Computed values

According to LDA, the (10-10) surface of Ir2B3 (P63/mmc) (10.7 Å film) has a calculated energy band gap of 0.00 eV.

At the r²SCAN level, Ge3SiC (Cm) shows a shortest interatomic contact of 1.903 angstrom.

At the LDA level, a neutral Zn vacancy (site 3 of 4) in CaMg3Zn8 (Cm) (36-atom supercell) shows a mean density of states in a window of roughly ±0.4 eV centred on EF of 0.312 states/eV per atom.

According to HISS+SOC, a (101) slab of Sc2O (thickness ~12 Å, Ga replacing the outermost Sc atoms) has a calculated energy band gap of 0.00 eV.

According to r²SCAN, zinc cyanamide(11-20) surface (R-3m) (film 9.7 angstroms in thickness) has an ionization potential (IP) of 5.68 eV.

According to LDA, Pt2Se3Te (P2/m) has a calculated energy band gap of 0.00 eV.

At the PBEsol level, Y2Sc3GaN6 (C2/m) shows a shear modulus (VRH average) of 126.0 GPa, a Young's modulus (Voigt–Reuss–Hill average) of 309.5 GPa and a Hill-averaged Poisson ratio of 0.228.

At the HSE06 level, a substitutional vanadium impurity at the Si site in 3C-silicon carbide (F-43m) (3.7% V doping) (remark: doubtful) shows a calculated largest spacing between adjacent energy levels near the Fermi level of 1.392 eV. Experiment gives undoped SiC (3C, F-43m) a band gap of 2.23 eV (298 K, indirect).